DFT results

1. HfFeH [Pmma]: DFT (r2SCAN) formation energy from the elements -0.2 eV/atom
2. MnPd6In [Cmmm]: DFT-PBEsol formation energy from the elements -0.3 eV/atom
3. SnCdSeTe [P2$_1$/m]: rev-vdW-DF2 formation energy from the elements -0.4 eV/atom
4. Al4N3P [Amm2]: DFT (r2SCAN) formation energy from the elements -1.1 eV/atom
5. Sc$_3$Ru$_2$Zn$_4$ [C2/m]: DFT (LDA) (remark: doubtful: it includes the strain energy of another functional's geometry) formation energy from the elements -0.3 eV/atom
6. BaSiS$_3$ [C2/m]: PET-OMat-S (machine-learned potential) formation energy from the elements -1.3 eV/atom
7. In$_3$AlN$_2$Sb$_2$ [Cm]: hybrid DFT (HSE06) (remark: doubtful: it includes the strain energy of another functional's geometry) formation energy from the elements 0.1 eV/atom
8. Ca$_5$Ga$_4$Pb [P4/mmm]: hybrid DFT (HSE06) formation energy from the elements -0.4 eV/atom
9. Sn$_2$CdS$_3$ [Cmmm], Cmmm ordering: hybrid DFT (HSE06) (remark: doubtful: it includes the strain energy of another functional's geometry) formation energy from the elements -0.4 eV/atom
10. Hf$_3$NbRu$_3$Co [Amm2]: BEEF-vdW (remark: doubtful: it includes the strain energy of another functional's geometry) formation energy from the elements -0.6 eV/atom
11. Nb2MoAl [Fm-3m]: RPA@r2SCAN (remark: doubtful: it includes the strain energy of another functional's geometry) formation energy from the elements -0.1 eV/atom
12. Cd$_6$S$_5$Se [C222]: DFT-PBEsol formation energy from the elements -0.6 eV/atom
13. Ba$_2$V$_2$O$_5$ [P4/mmm]: SCAN (remark: doubtful: it includes the strain energy of another functional's geometry) formation energy from the elements -2.8 eV/atom
14. KBeP [P6$_3$/mmc]: DFT (r2SCAN) formation energy from the elements -0.6 eV/atom
15. WCo7 [I4/mmm]: DFT (r2SCAN) (remark: doubtful: it includes the strain energy of another functional's geometry) formation energy from the elements 0.1 eV/atom
16. Al$_6$NP$_4$As [P3m1]: DFT-PBEsol formation energy from the elements -0.5 eV/atom